{"compound": "MgHg5SeTe5", "space_group": "Cm, no. 8", "method": "PBEsol", "K_0 [GPa]": 42}
{"compound": "Zr4AuN3", "space_group": "P63/mmc", "system": "neutral N vacancy (site 2 of 2), 48-atom cell, from the pure elements", "method": "PET-OMat-S (machine-learned potential)", "formation enthalpy [eV]": 3.65}
{"compound": "Fe5Si3", "space_group": "Cmmm, no. 65", "method": "PBEsol", "lattice constant a [Å]": 5.489, "length of lattice vector b [Å]": 7.780, "c-axis length [Å]": 3.874, "crystal density [g/cm^3]": 7.295, "⟨d_NN⟩ [Å]": 2.361, "mean separation ⟨d⟩ between iron and its 8 closest neighbors [Å]": 2.380, "observed": "Fe5Si3 (Mn5Si3 type, P63/mcm): density 6.46 g/cm³"}
{"compound": "CsNiC2N2Br", "space_group": "I4/mmm, no. 139", "system": "neutral C-on-N antisite defect, supercell of 28 atoms", "method": "r2SCAN", "net spin magnetisation per cell [μ_B]": 3, "largest local spin magnetic moment μ_spin [μ_B]": 1.612}
{"compound": "NaCu2H2Se2O10", "space_group": "C2/m", "system": "neutral O vacancy (site 1 of 4), 34-atom cell, from the pure elements", "method": "PBEsol", "remark": "doubtful", "formation enthalpy [eV]": 2.85}
{"compound": "Cu3AgSi2S2Se4", "space_group": "P1, no. 1", "method": "PET-OMAD-S (machine-learned potential)", "volume [Å^3/atom]": 19.9}
{"compound": "(110)-oriented NbMoPt4 surface", "space_group": "Pmmm, no. 47", "system": "t_film = 9.1 Å", "method": "PBEsol", "mean density of states in a window of roughly ±0.2 eV centred on E_F [states/eV per atom]": 0.798}
{"compound": "CuIn2PSe2", "space_group": "I-4m2", "system": "(100) surface, 10.3 Å film", "method": "HSE12", "valence band maximum below the vacuum level [eV]": 5.06}